triclinic Gd5Mo2O12 (P1, No. 1) / r²SCAN+U and HSE06 (remark: signs depend on the cell's orientation) / piezoelectric charge constant (d31) 0.9 pC/N / piezoelectric charge constant (d32) 0.1 pC/N / piezoelectric charge constant (d33) -0.6 pC/N / piezoelectric charge constant (d34) 0.3 pC/N / piezoelectric charge constant (d35) 0.1 pC/N / piezoelectric charge constant (d36) -0.2 pC/N
orthorhombic AuAsTe (Pca21, No. 29) / r²SCAN+rVV10 and r²SCAN (remark: signs depend on the cell's orientation) / piezoelectric charge constant (d15) 1.8 pC/N / piezoelectric charge constant (d24) 5.0 pC/N / piezoelectric charge constant (d31) -3.9 pC/N / piezoelectric charge constant (d32) 0.5 pC/N / piezoelectric charge constant (d33) 2.2 pC/N